{"formula": "Ga2SiN3", "sg": "Pmc21", "xc": "r2SCAN", "magnetic moment [μB/atom]": 0.00}